Task: estimate the transition-state theory on rev-vdW-DF2//r²SCAN+rVV10 result for the reaction C4H12NOSi* + H2 → C4H13NOSi + H* at a full inhibitor layer of bis(dimethylamino)dimethylsilane (bound by SiMe2(NMe2)2 + H* → SiC4H12N* + C2H7N; 3.1 per nm²) on amorphous Ta2O5 with 4.7 OH/nm² (A = 1.27 nm², P = 10 Pa) (remark: r2SCAN+rVV10 missed its lab check on layers' densities and losses; an unconfirmed saddle; one patch of a glass that a learned potential made; the slab has a lower form; with estimated vibrations).
Answer: Arrhenius activation energy of the reaction from the adsorbed state at 250 °C 1.68 eV, lg(k/s⁻¹) for the reaction starting from the adsorbed state, 250 °C -5.9, common logarithm of the rate coefficient for the reverse process (per second) at 250 °C 11.9 and log10 of the reactive sticking coefficient at 250 °C -17.8